Calculated properties

Ba<sub>3</sub>CaZn<sub>8</sub> (#156) | r2SCAN | volume-normalised absorption cross-section of a small spherical particle in water over 400–700 nm 17 μm²/μm³ | volume-normalised absorption cross-section of a small spherical particle in water over 700–1350 nm 4.9 μm²/μm³
La<sub>2</sub>RuCu (#11) | r2SCAN | volume-normalised absorption cross-section of a small spherical particle in water over 400–700 nm 12 μm²/μm³ | volume-normalised absorption cross-section of a small spherical particle in water over 700–1350 nm 4.1 μm²/μm³
TiVMo4 (C2/m) | r2SCAN | volume-normalised absorption cross-section of a small spherical particle in water over 400–700 nm 10 μm²/μm³ | volume-normalised absorption cross-section of a small spherical particle in water over 700–1350 nm 3.7 μm²/μm³
Ba<sub>2</sub>CaLaSe<sub>4</sub> (#10) | r²SCAN+rVV10 | volume-normalised absorption cross-section of a small spherical particle in water over 400–700 nm 1.6 μm²/μm³ | volume-normalised absorption cross-section of a small spherical particle in water over 700–1350 nm 20 μm²/μm³